Calculated properties

When one impact of a neutral 6.8 eV Xe atom on clean Pt(111) (45° off-normal incidence, aimed along a line 0.89 Å from one top-layer Pt atom and 1.11 Å from another, substrate temperature 0 K) is calculated with r2SCAN molecular dynamics (remark: not checked against measurements; one trajectory, not a mean), the kinetic energy retained by the reflected xenon is 3.38 eV, the ratio of outgoing to incoming kinetic energy for scattered xenon is 49.7 %, the angle of emergence of the backscattered Xe from the normal is 47 ° and the scattering angle θ of reflected xenon (from the direction of incidence) is 88 °.